1. GeP2Se6 [R3]: HSE06+SOC 600 K intrinsic carrier concentration 4.8e+15 per cm³, 900 K intrinsic carrier concentration 3.1e+17 per cm³
2. Ag2GeTe2Se [Cmc2_1, no. 36]: r2SCAN+SOC (remark: The undoped crystal's own electrons and holes change the coefficient by 10 μV/K or more up to 10¹⁸ per cm³ at 300 K, up to 10¹⁹ at 600 K and up to 10²⁰ at 900 K, and the second set's often at heavier doping and lower temperature too. Those values, of which some even have their sign reversed, hang on the gap, and on giving electrons and holes the same relaxation time. r2SCAN usually makes a gap too narrow. HSE06 gives these bands a gap of 0.53 eV) 300 K intrinsic carrier concentration 2.3e+17 per cm³, 600 K intrinsic carrier concentration 4.2e+18 per cm³, 900 K intrinsic carrier concentration 2.3e+19 per cm³
3. LiGa [Fd-3m, no. 227]: r2SCAN+SOC (remark: The undoped crystal's own electrons and holes change the coefficient by 10 μV/K or more up to 10²⁰ per cm³ at 300 K, up to 10²⁰ at 600 K and up to 10²⁰ at 900 K, and the second set's often at heavier doping and lower temperature too. Those values, of which some even have their sign reversed, hang on the overlap, and on giving electrons and holes the same relaxation time. r2SCAN can close a real gap. HSE06 gives these bands no gap) 300 K intrinsic carrier concentration 2.2e+20 per cm³, 600 K intrinsic carrier concentration 2.7e+20 per cm³, 900 K intrinsic carrier concentration 3.5e+20 per cm³
4. LaMgSn2 [I-42m, no. 121]: HSE06+SOC 300 K intrinsic carrier concentration 3.6e+20 per cm³, 600 K intrinsic carrier concentration 4.1e+20 per cm³, 900 K intrinsic carrier concentration 4.8e+20 per cm³
5. Pt5PbSi [P4/mmm, no. 123]: HSE06+SOC 300 K intrinsic carrier concentration 1e+21 per cm³, 600 K intrinsic carrier concentration 1e+21 per cm³, 900 K intrinsic carrier concentration 1.1e+21 per cm³
6. ZnAl2Te3Se [P1, no. 1]: r2SCAN+SOC 900 K intrinsic carrier concentration 3.6e+14 per cm³
7. HgGa4As4Se [R3m, no. 160]: r2SCAN+SOC (remark: The undoped crystal's own electrons and holes change the coefficient by 10 μV/K or more up to 10¹⁸ per cm³ at 600 K and up to 10¹⁹ at 900 K, and the second set's often at heavier doping and lower temperature too. Those values, of which some even have their sign reversed, hang on the gap, and on giving electrons and holes the same relaxation time. r2SCAN usually makes a gap too narrow. HSE06 gives these bands a gap of 0.90 eV) 300 K intrinsic carrier concentration 1.2e+14 per cm³, 600 K intrinsic carrier concentration 4.8e+16 per cm³, 900 K intrinsic carrier concentration 5e+17 per cm³
8. Pt3Bi2S2 [I2_13, no. 199]: r2SCAN+SOC (remark: The undoped crystal's own electrons and holes change the coefficient by 10 μV/K or more up to 10²¹ per cm³ at 300 K, up to 10²¹ at 600 K and up to 10²¹ at 900 K, and the second set's often at heavier doping and lower temperature too. Those values, of which some even have their sign reversed, hang on the overlap, and on giving electrons and holes the same relaxation time. r2SCAN can close a real gap) 300 K intrinsic carrier concentration 1.1e+21 per cm³, 600 K intrinsic carrier concentration 1.2e+21 per cm³, 900 K intrinsic carrier concentration 1.3e+21 per cm³
9. Hf2ZrPd4Sb4 [I-42m, no. 121]: HSE06+SOC 600 K intrinsic carrier concentration 1.1e+16 per cm³, 900 K intrinsic carrier concentration 5.3e+17 per cm³
10. Mg2TaN3 [C2/m, no. 12]: r2SCAN+SOC 900 K intrinsic carrier concentration 7.1e+15 per cm³
11. CuPtRhS4 [Imma, no. 74]: HSE06+SOC 900 K intrinsic carrier concentration 1.7e+17 per cm³
12. HgP2 [R3m, no. 160]: HSE06+SOC 600 K intrinsic carrier concentration 2.4e+17 per cm³, 900 K intrinsic carrier concentration 3.8e+18 per cm³